RPBE//r2SCAN+rVV10 gives the reaction C4H9S* → C4H8 + SH* at a full inhibitor layer of butanethiol (bound by BuSH → C4H9S* + ½ H2; 5.9 per nm²) on bare Cu(100) surface (1.01 nm² surface unit cell) (remark: r2SCAN+rVV10 missed its lab check on layers' densities and losses) an activation barrier of 1.70 eV, a reaction energy (to the adsorbed products) of 0.71 eV, a reaction energy (to the separated products) of -0.54 eV and a desorption energy of the gaseous product of -1.25 eV. rev-vdW-DF2//r2SCAN+rVV10 predicts that the reaction Mn(EtCp)2 → C14H17Mn* + H* (by C-H scission, on the surface's metal atoms; Mn(EtCp)2 = bis(ethylcyclopentadienyl)manganese) on bare (100) face of TiN (1.16 nm² surface unit cell) (remark: r2SCAN+rVV10 missed its lab check on barriers; crowded by its periodic images; the adsorbed molecule has a nearly broken bond) has an activation barrier (from the adsorbed state) of -0.27 eV. HSE06-D3(BJ)//r2SCAN+rVV10 gives the reaction Ru(tmm)(CO)3 → Ru(tmm)(CO)2* + CO (Ru(tmm)(CO)3 = tricarbonyl(trimethylenemethane)ruthenium) on F-terminated amorphous HfO₂ (6.7 F nm⁻²) (1.19 nm² surface unit cell) (remark: r2SCAN+rVV10 missed its lab check on barriers; one patch of a glass that a learned potential made; the slab has a lower form) an activation barrier (from the adsorbed state) of 1.92 eV and a transition-state energy (relative to the separated reactants) of 0.78 eV. optB88-vdW//r2SCAN+rVV10 gives the reaction MoO2Br2 → MoO2Br2* (between the inhibitors) at a full inhibitor layer of butanethiol (bound by BuSH → C4H9S* + ½ H2; 6.1 per nm²), less one molecule per cell, on bare W(110) surface (1.48 nm² surface unit cell) (remark: not checked against measurements; the adsorbed precursor is ionized, so this holds only at about one per cell; the inhibitors move aside, over an unknown barrier; the reference layer relaxed to a lower form; the top may be a constrained point on the way into the layer) an activation barrier (from the adsorbed state) of 0.68 eV. optB88-vdW//r2SCAN+rVV10 gives the reaction Ge-H* + B2H6 → Ge-B2H5* + H2 on Si₀.₅Ge₀.₅(100)-2×1 surface with one hydrogen atom bonded to each end of every dimer (1.22 nm² surface unit cell) (remark: r2SCAN+rVV10 missed its lab check on barriers; one random arrangement of the alloy; other bonds change too) an activation barrier (from the adsorbed state) of 1.31 eV and a transition-state energy (relative to the separated reactants) of 1.04 eV. optB88-vdW//r2SCAN+rVV10 predicts that the reaction MoCl5 → MoCl4* + Cl* at a full inhibitor layer of butylphosphonic acid (bound by BuPO3H2 → PC4H10O3* + ½ H2; 5.2 per nm²) on bare cubic TaN(100), distorted (1.54 nm² cell) (remark: not checked against measurements; a structure isn't fully relaxed; from a constrained structure, not a true saddle; its electronic state is in doubt; the adsorbed precursor is ionized, so this holds only at about one per cell; the ideal slab's distortion is peculiar to this cell) has an activation barrier (from the adsorbed state) of 5.67 eV. rev-vdW-DF2//r2SCAN+rVV10 predicts that the reaction Mo(C6H6)* + H2 → Mo(H2)* + C6H6 (with the co-reactant's H-H bond parted) on amorphous TiO2 with 4.1 OH per nm², carrying the product of Mo(C6H6)2 → Mo(C6H6)* + C6H6 (1.46 nm² cell) (remark: not checked against measurements; a lower path may exist; a spin crossing wasn't calculated; one patch of a glass that a learned potential made; the precursor's own reaction is doubtful) has an activation barrier (from the adsorbed state) of 1.17 eV and a transition-state energy (relative to the separated reactants) of 0.56 eV. optB88-vdW//r2SCAN+rVV10 predicts that the reaction C4H10O3P* + H2O → BuPO3H2 + OH* at a full inhibitor layer of butylphosphonic acid (bound by BuPO3H2 → PC4H10O3* + H*; 3.8 per nm²) on bare C54 TiSi₂(001) surface (1.57 nm² surface unit cell) (remark: r2SCAN+rVV10 missed its lab check on layers' densities and losses; includes a rearrangement of the surface; the saddle may be that of another motion; the slab has a lower form) has an activation barrier (from the adsorbed state) of 0.86 eV. r2SCAN+rVV10 gives the reaction Mo(PhEt)(PhEt·H)* + H2 → Mo(PhEt·H)(H2)* + PhEt (with the co-reactant's H-H bond parted) on methylated amorphous SiO2 (a model of SiOCH), with 2.8 Si-CH3 and 1.4 OH per nm², carrying the product of O-H* + Mo(PhEt)2 → O-Mo(PhEt)(PhEt·H)* (1.45 nm² surface unit cell) (remark: not checked against measurements; a lower path may exist; an approximate top, which may be no true saddle; its electronic state is in doubt; one patch of a glass that a learned potential made; the precursor's own reaction is doubtful; the slab may have a lower form) an activation barrier (from the adsorbed state) of 1.11 eV and a transition-state energy (relative to the separated reactants) of 1.04 eV. rev-vdW-DF2//r2SCAN+rVV10 gives the reaction [C4H10O3Si]H* + MoCl5 → [C4H10O3Si]MoCl4* + HCl at a full inhibitor layer of butyltrihydroxysilane (bound by Si(nBu)(OH)3 + NH2* → SiC4H11O3* + NH3; 3.4 per nm²) on a-Si₃N₄ slab terminated by NH₂ (4.3 nm⁻²) and NH (4.3 nm⁻²) (1.16 nm² surface unit cell) (remark: not checked against measurements; from a constrained structure, not a true saddle; its edge-sharing tetrahedra may be unusually reactive; its electronic state is in doubt; one patch of a glass that a learned potential made; the slab has a lower form) an activation barrier (from the adsorbed state) of 1.01 eV. r2SCAN+rVV10 predicts that the reaction C5H7O2* + H2O → Hacac + OH* at a full inhibitor layer of acetylacetone (enol) (bound by Hacac → C5H7O2* + ½ H2; 2.7 per nm²) on bare Co(0001) surface (1.47 nm² surface unit cell) (remark: this method missed its lab check on layers' densities and losses; a higher saddle may lie on the way) has an activation barrier (from the adsorbed state) of 0.85 eV and a transition-state energy (relative to the separated reactants) of 0.45 eV. RPBE//r2SCAN+rVV10 gives the reaction C2H5S* → C2H5* + S* at a full inhibitor layer of diethyl sulfide (bound by Et2S → C2H5S* + C2H5*; 2.5 per nm²) on bare Ru(0001) surface (1.57 nm² surface unit cell) (remark: r2SCAN+rVV10 missed its lab check on layers' densities and losses) an activation barrier of 0.73 eV. HSE06-D3(BJ)//r2SCAN+rVV10 predicts that the reaction C6H6N* + H* → aniline at a full inhibitor layer of aniline (bound by aniline + OH* → C6H6N* + H2O; 4.9 per nm²) on (0001)-oriented wurtzite ZnO with a hydroxyl-terminated surface carrying 5.6 bridged OH groups/nm² (1.44 nm² surface unit cell) (remark: r2SCAN+rVV10 missed its lab check on layers' densities and losses; the initial surface has a lower form; the polar slab has an unscreened field) has an activation barrier of 1.94 eV, a reaction energy (to the adsorbed products) of 1.11 eV and a reaction energy (to the separated products) of 2.04 eV. HSE06-D3(BJ)//r2SCAN+rVV10 gives the reaction O-H* + RuCpEt(CO)2 → O-Ru(C5H5)(CO)2* + C2H6 (RuCpEt(CO)2 = dicarbonyl(cyclopentadienyl)(ethyl)ruthenium) on (0001) surface of wurtzite CoO bearing 5.7 bridging OH groups per square nanometre, representing cobalt native oxide (1.40 nm² surface unit cell) (remark: r2SCAN+rVV10 missed its lab check on barriers) an activation barrier (from the adsorbed state) of 1.75 eV and a transition-state energy (relative to the separated reactants) of 0.92 eV. HSE06-D3(BJ)//r2SCAN+rVV10 predicts that the reaction RuH(dmpd)* + H2 → RuH2* + Hdmpd on Si(100)-(2×1), with one H on each dimer atom, carrying the product of Si-H* + Ru(dmpd)2 → Si-Ru(dmpd)* + Hdmpd (with further changes of bonds) (1.18 nm² surface unit cell) (remark: not checked against measurements; a higher saddle may lie on the way; includes a rearrangement of the surface; other bonds change too; the precursor's own reaction is doubtful) has an activation barrier (from the adsorbed state) of 1.16 eV. RPBE//r2SCAN+rVV10 predicts that the reaction MoOCl3* + H2 → MoHCl3(OH)* on disordered RuO2 layer on Ru(0001), with 3.8 OH per nm² (a model of ruthenium's native oxide), carrying the product of O-H* + MoOCl4 → O-MoOCl3* + HCl (1.57 nm² cell) (remark: not checked against measurements; its electronic state is in doubt; one patch of a glass that a learned potential made) has an activation barrier (from the adsorbed state) of 1.32 eV, a transition-state energy (relative to the separated reactants) of 1.42 eV and a reaction energy (from the separated reactants to the adsorbed products) of 0.59 eV.